crystal, space group, system, functional, remark, result
Ga2Al2As3Sb, C2, -, r2SCAN+rVV10, -, theoretical band gap 1.23 eV
tetragonal CuMoTi, P4/nmm, -, DFT (PBEsol), without LO-TO splitting, maximum zone-center phonon frequency (no LO-TO splitting) 285 cm⁻¹
Mg4ZnS5, I-4m2, -, SCAN+rVV10, -, average volume per atom 21.7 Å^3/atom
tetragonal K2SiTe4Zn, I-42m, -, DFT (PBEsol), doubtful, "relative permittivity ε_r (electronic contribution, averaged over directions) 7.578; long-wavelength refractive index n_∞ averaged over polarisation directions 2.753"
tetragonal As2Cd, I4_122, -, PET-OMAD-S (machine-learned potential), -, average volume per atom 24.8 Å^3/atom
rhombohedral AuNi4, R-3m, external pressure of 8 GPa, EAM (force field), -, average volume per atom 11.8 Å^3/atom
trigonal AlGaN4Sc2, P3m1, -, PET-OMAD-S (machine-learned potential), -, average volume per atom 12.5 Å^3/atom
tetragonal CrNNi2Pt, P4/mmm, -, rev-vdW-DF2, -, "near-Fermi-level density of states (DOS, window half-width ≈ 0.4 eV) 1.151 states/eV per atom; spin polarisation near the Fermi level 24.75 %; largest local spin magnetic moment μ_spin 1.921 μB"